crystal  symmetry  functional  remark  heat of formation [eV per atom]
FeRh2Al4  I4/mmm  r2SCAN  -  -0.7
LiCd2GaTe4 (lithium cadmium gallium telluride)  I-42m, #121  vdW-DF-C09  -  -0.4
Ni6Cu2Sn4BiSb  P1, #1  r2SCAN  -  0.0
Cs3Cu2I  P4/mmm  HSE06  -  -0.3
ZrMo2O8 (zirconium molybdate)  P-3m1, #164  r2SCAN  doubtful: it includes the strain energy of another functional's geometry  -2.6
InGaB2N4  P3m1, #156  LDA  -  -0.4
K3RbCdP2  R3m  rSCAN  -  -0.4
AuAlSTe  I2_12_12_1, #24  PBEsol  -  -0.4
BaZrTiO5 (barium zirconium titanium oxide)  C2/c, #15  MACE-MPA-0 (machine-learned potential)  -  -3.3
CaFe2C2 (calcium iron carbide)  I4/mmm, #139  r2SCAN-L  -  -0.1
Pd3P2O8  P-1, #2  HSE06  -  -1.5
CoPtNi3Al3  Amm2  AM05  doubtful: it includes the strain energy of another functional's geometry  -0.5
La3Au2 intermetallic  R-3c, #167  HSE06  -  -0.6
BeAg2GeS4  I-4, #82  LDA  doubtful: it includes the strain energy of another functional's geometry  -0.5
MgGaInSe2STe  P1, #1  SG4  doubtful: it includes the strain energy of another functional's geometry  -0.6
TaPt3 intermetallic  Fm-3m, #225  r2SCAN  -  -0.5